Simulation summary

We ran DFT (r2SCAN) on monoclinic HfNF (P2₁/c) and found that its energy released on reaction with solid Cu is 0.00 eV per Cu atom and its mass of Cu taken up in step 1 relative to initial sample mass is 0.0 %.